r²SCAN on r²SCAN+rVV10 geometries predicts that an M-phase (P21/c) ZrO2 (001) film with 6 layers of metal ions and vacuum on both sides (2×1 cell, bare, 1 Si_Zr per 54 Å² cell, dopants in the outermost cation layer) (remark: the same calculation in r2SCAN+rVV10 missed its lab check; the doped film is only metastable with the dopants in the middle) has an E_seg (vs. middle of the slab, negative = favorable) of -1.931 eV per Si.